Calculated properties

When substitutional Sc on the Ca site (Sc$_{Ca}$) (9-fold site) in Ca$_{2}$MgAsSb (Cmc2$_{1}$) (1 out of 12) is calculated with r2SCAN+rVV10, the substitutional energy is 1.18 eV. We ran DFT (r2SCAN) on substitutional Li on the Au site (Li$_{Au}$) (11-fold site) in MgAu$_{7}$Al$_{2}$ (Fmmm) (1 out of 21) and found that its substitutional energy is -0.24 eV.